PBEsol on HSE06 geometries run on 4H-SiC, Al–Ge complex (AlSi–GeSi), 4H polytype, charge 0, spin 1/2, on the hexagonal site of Si and the hexagonal site of Si, about C1 symmetry, nucleus: C with 3 Si at 1.88 Å and 1 Ge at 1.98 Å, 6.3 Å from the atom with the most spin (remark: probably depends on the cell's size) finished: A_iso(¹³C) = 3.44 MHz, b(¹³C) (where A∥ = a + 2b) = 5.87 MHz, atomic spin population (Voronoi partitioning) = 0.055 electrons